Simulation summary

Q: What does r2SCAN meta-GGA give for a neutral vacant Si site (site 2 of 5) in GeSi5N8 (space group No. 6) (relative to the pure elements, supercell of 28 atoms) (remark: doubtful: it includes the strain energy of another functional's geometry)?
A: The formation energy E_f is 11.9 eV.

Q: What does PBE+D3 give for a (100) slab of cotunnite-type calcium dihydride (14.8 Å thick film)?
A: The E_vac − E_VBM is 5.6 eV.

Task: estimate the r2SCAN meta-GGA result for yttrium monoaluminate (space group No. 156).
Answer: average electron effective mass 0.41 mₑ

Q: What does HSE06 hybrid DFT give for a (10-10) slab of wurtzite carborundum (10.7 Å slab, dangling bonds saturated with H)?
A: The calculated direct band gap is 4.055 eV.
Experimentally, bulk SiC (3C, F-43m) has a smallest direct gap of 6.0 eV (298 K).

Q: What does DFT (PBEsol) give for PtCoGeSi (space group No. 99)?
A: The ΔEf is -0.4 eV atom⁻¹.

Q: What does DFT (PBEsol) give for the (100) surface of CoCuGe2 (space group Pmn21) (7.0 Å film)?
A: The work function Φ is 4.6 eV.

Task: estimate the PBE+D3 result for pyrite-type HAlO2.
Answer: calculated maximum gap around the Fermi energy 5.545 eV and calculated energy of the lowest unoccupied state relative to the highest occupied state 5.545 eV

Task: estimate the PBE+D3(BJ) result for a neutral Sb-on-Te antisite in BiSbSe2Te (space group R3m) (35-atom cell, from the pure elements).
Answer: formation energy E_f 1.1 eV

Task: estimate the DFT (PBE) result for In2GaAlSb4 (space group No. 156).
Answer: cell parameter a 4.536 Å and lattice parameter c 14.94 Å

Q: What does DFT (PBEsol) give for a neutral Al antisite on the Ti site (site 2 of 3) in Ti3Co4Al5 (space group No. 6) (relative to the pure elements, supercell of 24 atoms)?
A: The formation energy E_f is 0.7 eV.

Task: estimate the r2SCAN meta-GGA result for Mg incorporated on the Ti sublattice in titanium diantimonide (space group No. 140) (1/8 substitution).
Answer: cell parameter a 6.729 Å, lattice parameter c 5.865 Å, ⟨d⟩ from the doped site to its 10 NNs 3.030 Å and volume change per atom 1.952 %

Task: estimate the DFT (PBEsol) result for a neutral O vacancy (4-fold site) in A-type Y2O3 (space group P-3m1) (30-atom cell).
Answer: mean outward displacement of first-shell atoms from the defect site 0.006 Å and maximum change in position of a host atom 0.058 Å

Task: estimate the DFT (PBEsol) result for the (010) surface of Y2Sc3N5 (space group Immm) (7.0 Å film).
Answer: ⟨dNN⟩ 2.247 Å, slab thickness between the outermost nuclei 4.595 Å and shortest interatomic distance d_min 2.206 Å

Task: estimate the DFT (PBE) result for a (010) film of LiBC5 (about 12 Å thick ({10-10} on the underlying hexagonal axes)).
Answer: E_vac − E_VBM 5.2 eV

Task: estimate the DFT-LDA result for a (010) slab of CrFeTe2 (space group No. 44) (5.7 Å thick film).
Answer: D(E) averaged from about 0.2 eV below to about 0.2 eV above EF 0.862 states/eV per atom, spin polarization around the Fermi energy -12.21 % and maximum site-projected spin moment 3.720 μB

Task: estimate the DFT (PBEsol) result for a (100) slab of TiTaSi2 (space group No. 71) (8.9 Å thick film) (remark: doubtful).
Answer: D(E) averaged from about 0.2 eV below to about 0.2 eV above EF 0.719 states/eV per atom

Q: What does DFT-LDA give for a (110) slab of Cs3BrI2 (space group No. 123) (9.4 Å thick film) (remark: doubtful: it includes the strain energy of another functional's geometry)?
A: The surface energy per unit area is 0.2 J m-2.

Q: What does DFT (PBE) give for orthorhombic NiGe (space group Pnma)?
A: The ΔEf is -0.3 eV atom⁻¹.

Q: What does DFT (PBE) give for a (001) film of Fe4Ni (thickness ≈ 7 Å, Mn substituted for the outermost Fe)?
A: The D(E) averaged from about 0.2 eV below to about 0.2 eV above EF is 0.881 states/eV per atom, the spin polarization around the Fermi energy is -55.15 % and the maximum site-projected spin moment is 3.688 μB.

Task: estimate the DFT-LDA result for a neutral vacant Si site in SiGe (space group No. 156) (calculated in a cell of 36 atoms).
Answer: mean outward displacement of first-shell atoms from the defect site -0.218 Å and maximum change in position of a host atom 0.299 Å

Task: estimate the DFT (PBE) result for a neutral N interstitial in NbMoN2 (space group No. 25) (relative to the pure elements, supercell of 32 atoms) (remark: doubtful: the cell, or its vacuum, may be too small for this result).
Answer: formation energy E_f 3.2 eV

Task: estimate the DFT (PBE) result for Sn incorporated on the Nb sublattice in potassium hexafluoroniobate(V) (space group No. 132) (1/4 substitution).
Answer: substitution energy E_sub 7.8 eV

Task: estimate the PBE+D3(BJ) result for Cl substituting for O (next to 3 W) in WMoO4 (space group P-6m2) (25% Cl).
Answer: cell parameter a 2.863 Å, lattice parameter c 10.85 Å, ⟨d⟩ from the doped site to its 3 NNs 2.515 Å and volume change per atom 12.14 %

Q: What does vdW-DF-cx give for SnGe3O8 (space group No. 71) (remark: doubtful: it includes the strain energy of another functional's geometry)?
A: The ΔE_mix vs. P42/mnm SnO2 and P42/mnm GeO2 is 32.55 meV/atom.